epitaxial Rh strained to the in-plane lattice of Ag(111), 3 monolayers by r2SCAN+rVV10 => work function Φ 4.79 eV, min. distance, first deposited layer to substrate silver atoms 2.82 angstrom, first-layer Bader charge per atom -0.06 e, surface-layer spin moment per atom, magnitude, from Hirshfeld analysis 1.35 μ_B, d-band center (ε_d) of the topmost layer relative to E_F -1.62 eV
[1-10] symmetric tilt boundary Σ11(113) in BCC iron by r2SCAN (remark: this method missed its lab check; r2SCAN probably overstates its magnetism) => GBE (grain boundary energy) 1.365 J/m², grain boundary excess volume per unit area 0.31 angstrom
polar orthorhombic (Pca21) HfO2 with Sr on 6.25% of the cation sites and compensating vacancies on 3.12% of the O sites, (111) film at -2% biaxial strain, one quasi-random Hf30Sr2O62 cell, single domain, axis 1 the long one and 3 along the polarization as counted from fluorite by LDA (remark: not checked against measurements) => stress-form piezoelectric constant (e33) -1.88 C/m2, stress-form piezoelectric constant (e31) -0.46 C/m2, stress-form piezoelectric constant (e32) -1.73 C/m2, stress-form piezoelectric constant (e15) 0.02 C/m2, stress-form piezoelectric constant (e24) 0.63 C/m2
dried amorphous SiO2 surface exposing strained Si sites (free OH density 1.4 nm⁻²), reaction BCl3 → BCl2* + Cl* (opening one of the surface's Si-O bonds), 1.45 nm² cell by r2SCAN+rVV10 (remark: this method missed its lab check on barriers; one patch of a glass that a learned potential made; the slab has a lower form) => activation barrier from the adsorbed state 0.29 eV, E_TS − E(separated reactants) -0.31 eV
O vacancy binding two H atoms in amorphous In-Ga-Zn-O (In:Ga:Zn = 5:1:6), mean over sites by HISS (remark: a learned potential made the glass; not checked against measurements) => energy of reaction per H for incorporation of H from H2 gas into the vacancy, q = 0 before and 0 after filling, E_F at CBM (negative = exothermic) 0.17 eV, energy of reaction per H for incorporation of H from H2 gas into the vacancy, q = +2 before and 0 after filling, E_F at CBM (negative = exothermic) -0.03 eV
aqueous cleavage of the Sb-O bond of Sb(OH)2-OSb(OH)2 (a cluster model of the native oxide of a III-V compound of Sb) by F⁻, 3 further explicit waters, etchant at 1 mol/L, associative path by PBE0-D3(BJ)/SMD//B3LYP-D4 (remark: this method missed its lab check; the change with temperature is unreliable) => log10 of the Eyring rate constant per bond (s⁻¹) at 80 °C and 1 M etchant 2.7
bare β-Si3N4(0001), Hf atom (bonded to 4 N, and to 3 N of the surface) of intact adsorbed Hf(NMe2)4, coverage 0.67 per nm² by HSE06 ΔSCF on r2SCAN+rVV10 geometries (remark: its lab check passed, but had no case like this; the surface is metastable, as it has a lower form; partly dissociated, with a bond stretched by over 18%; its calibration, in a metal, may not carry over; less sure, as electrons probably drifted into a level that the hole pulls down; less sure for a transition metal in a compound) => Hf 4f7/2 core ionization energy (relative to the vacuum level of the surface with no adsorbate, calibrated using one experimental peak) 22.12 eV
bixbyite In2O3 [Ia-3], Co on In's site, charge +1, spin 1/2, on the In site with 6 O at a mean 2.18 Å, about S6 symmetry by DD-PBE0 on HSE06 geometries => combined contribution of all cobalt atoms to the net spin magnetisation 1.29 electrons, combined contribution of all indium atoms to the net spin magnetisation 0.02 electrons, combined contribution of all oxygen atoms to the net spin magnetisation -0.31 electrons
amorphous InGaZnO4 (cooled at 3 K/ps), In atom (bonded to 6 O; 2.53 Å from the defect) at interstitial H (charge +1; as a hydroxyl; nearest metals In at 2.5 Å, In at 2.7 Å, In at 2.7 Å, Zn at 2.7 Å and Ga at 2.7 Å) by r2SCAN (remark: not checked against measurements; a learned potential made the glass; without the cell's charged background, about 0.2 eV higher per unit of positive charge; with the core hole its sign may differ) => In 1s binding energy shift without final-state effects, relative to the In average in the defect-free film 0.04 eV, change in the atom's initial-state In 1s binding energy on introducing the defect 0.39 eV
gas-phase dissociative ionization e⁻ + Co(EtCp)H → Co(EtCp) + H⁺ + 2 e⁻ by r2SCAN-D4//ωB97X-D3(BJ) (remark: not checked against measurements) => thermochemical threshold at 0 K 16.67 eV
hydroxylated alpha-Al2O3 (0001) surface with 15.3 bridging OH groups per square nanometre, reaction O-H* + ZrCl4 → O-ZrCl3* + HCl (first ligand exchange), 1.37 nm² cell by transition-state theory on r2SCAN+rVV10 (remark: this method missed its lab check on barriers) => log10(k/s⁻¹) from the adsorbed state at 100 °C -0.8, log10(k/s⁻¹) from the adsorbed state at 200 °C 2.1, log10(k/s⁻¹) from the adsorbed state at 300 °C 4.1, log10(k/s⁻¹) from the adsorbed state at 400 °C 5.4
ferroelectric LiO3Ta, interstitial C (C_{i}) by DD-RSH-CAM (remark: a lower state may be missing; this method missed its lab check) => (0/4+) defect level above the top of the valence band 4.71 eV, (0/4+) defect level below the bottom of the conduction band 1.91 eV